Calculated properties

- CrPt₆Ga (P4/mmm), Al_Ga defect, 1 in 4: PBEsol electronic density of states near the Fermi level (within about 0.4 eV) 0.914 states/eV per atom, degree of spin polarisation around EF 44.71 %, total magnetic moment per cell 9.651 μ_B, largest on-site spin moment 2.581 μ_B